First-principles data

At the rev-vdW-DF2 level, dissociation of adsorbed CH3CH(CH3)NC(CH3)NC(CH3)CH3 into adsorbed CH3CH(CH3)NC(CH3)N and CH3CCH3 on the (101) surface of θ-CuAl2, Al/Cu-terminated shows a d_TS(C-N), breaking bond of 2.42 Å, an absolute value of the transition-state imaginary frequency, frozen slab of 204 cm^-1, a net adsorbate charge at the transition state from Bader analysis of -1.81 e and a ΔZPE‡ (forward) of -0.11 eV.